Computed values

tetragonal Ca2PdIn [#123] | r²SCAN | ρ_calc: 5.04 g/cm3 | cohesive energy: 3.26 eV/atom | DOS at EF: 0.446 per eV per atom
orthorhombic Na2SiS3 [#36] | r²SCAN | max. k_t²: 2.3 % | largest d33 over all crystal orientations: 6.4 pC/N | highest longitudinal piezoelectric stress constant: 0.30 C/m² | maximum e31,f: 0.19 C/m² | maximum longitudinal piezoelectric voltage coefficient: 91.4 mV m/N | maximum piezoelectric energy-harvesting FOM (e31,f)²/(ε_0ε_r): 0.5 GPa